DFT results

Crystal & Symmetry & Case & Method & Remark & Highest Γ-point phonon frequency [1/cm] \\
\hline
L12 TaIr$_3$ & No. 221 & - & PET-MAD-S 1.6 (machine-learned potential) & without LO-TO splitting & 169 \\
MgAg2SnSe4 & I-42m & +0.5% biaxial strain in the (100) plane & DFT (PBEsol) & without LO-TO splitting & 274 \\
GaAl$_4$As$_5$ & No. 44 & - & GFN1-xTB (tight binding) & without LO-TO splitting & 352 \\
MgTiPd$_2$ & No. 225 & on the lattice of MgHfPd2 & BEEF-vdW & without LO-TO splitting & 238 \\